Computed values

TASK predicts that YLuH2O2S2 (#6) has a computed E_gap of 4.07 eV.
DFT-r2SCAN gives V2PdAuS4 (#162) a mean atomic volume of 16.3 Å³/atom.